First-principles data

Zn₂Mg₂Si₄P₃N₅ in P1; SevenNet-l3i5 (machine-learned potential); excess enthalpy over a mechanical mixture of P21 MgZnSi₂N₄ and P21 MgZnSi₂P₄ 115.6 meV per atom
Zn₂Mg₂Si₄P₅N₃ in P1; SevenNet-l3i5 (machine-learned potential); excess enthalpy over a mechanical mixture of P21 MgZnSi₂N₄ and P21 MgZnSi₂P₄ 120.3 meV per atom